Simulation summary

| Crystal | Space group | Case | Functional | Remark | Mean electron mass [electron masses] |
|---|---|---|---|---|---|
| K4InTaCl12 | R-3m | -3% biaxial strain in the (0001) plane | DFT (PBEsol) | doubtful | 1.47 |
| SnGeO₃ | C2/m | +1.5% (001) biaxial strain | r2SCAN+rVV10 | - | 0.35 |
| Zn₅MgO₆ | Cm | under uniaxial strain of -1.2% in the [100] direction | PBE+D3 | - | 0.20 |
| HgBrI | P4̄m2 | - | PBE+D3(BJ) | - | 0.19 |
| AlInO₃ | R32 | - | WC | - | 0.26 |
| NbSe₂Br₂ | C2/m | +2.4% (001) biaxial strain | r2SCAN+D3(BJ)-ATM | doubtful | 0.58 |
| ordered CdSe₀.₅Te₀.₅ | Pmn2₁ | - | DFT (PBEsol) | - | 0.05 |
| InBiSb₄Te₉ | - | free-standing 2D crystal, under an in-plane biaxial strain of +1.6% | DFT (PBEsol) | doubtful | 0.53 |
| ordered Sc₀.₆₂₅In₀.₃₇₅N | Pmm2 | under uniaxial strain of +1.6% in the [010] direction | DFT (r2SCAN) | - | 0.37 |
| ordered Zn₀.₇₅Cd₀.₂₅F₂ | Pm3̄m | - | DFT (PBE) | - | 0.38 |
| K3TaO8 | I-42m | -0.75% biaxial strain in the (001) plane | DFT (PBEsol) | - | 1.49 |
| AsFeO₃ | R3m | +2.25% [11̄00]/[0001] shear strain | DFT (PBE) | doubtful | 4.48 |
| BiCl | C2/m | - | r2SCAN+D3(BJ) | - | 0.21 |
| Zn₃Cd₃STe₅ | Cm | -0.5% (001) biaxial strain | GLLB-SC | - | 0.11 |
| HfZnO₃ | R3c | - | PBE+U | - | 0.40 |
| V2MnCoBi2 | R3m | - | PBE+U | - | 1.29 |